[HSE06 on r2SCAN geometries] GaAs [F-43m], N on As's site at the Ga core of the 90° Shockley partial, Burgers vector 1/6⟨112⟩, line along ⟨110⟩, glide plane (111), core structure: glide set, with the double-period reconstruction, one defect per 16.0 Å of line (remark: the same calculation in r2SCAN missed its lab check in Si): binding energy to the dislocation (positive if they attract, Fermi level 0.45 eV above the valence band) = 0.65 eV, binding energy to the dislocation (positive if they attract, Fermi level 1.19 eV above the valence band) = 0.62 eV
[dielectric-dependent r2SCAN hybrid on r2SCAN geometries] SiC (silicon carbide) [P6_3mc, hexagonal], Sc dopant on the Si sublattice at the C core of the 30° Shockley partial on the basal plane, 4H polytype, Burgers vector 1/3⟨1-100⟩, line along ⟨11-20⟩, glide plane (0001), core structure: glide set, with its core atoms paired along the line, one defect per 12.3 Å of line (remark: the same calculation in r2SCAN missed its lab check in Si): binding energy to the dislocation (positive if they attract, charge -1) = 0.98 eV
[r²SCAN] GaP (gallium phosphide) [F-43m, cubic], substitutional In on the Ga site at the P-core 90° Shockley partial, Burgers vector 1/6⟨112⟩, line along ⟨110⟩, glide plane (111), core structure: glide set, with the double-period reconstruction, one defect per 15.4 Å of line (remark: this method missed its lab check in Si; the core shifts or is rebuilt, so it depends on the defects' spacing): binding energy to the dislocation (positive if they attract, charge 0) = 0.35 eV
[HSE06 on r2SCAN geometries] Si (silicon) [Fd-3m, cubic], He interstitial at the perfect screw (0°) dislocation, Burgers vector 1/2⟨110⟩, line along ⟨110⟩, core structure: glide set, reconstructed with a double period, one defect per 15.4 Å of line (remark: the same calculation in r2SCAN missed its lab check; the clean core has a lower form, which was corrected for): binding energy to the dislocation (positive if they attract, charge 0) = 0.61 eV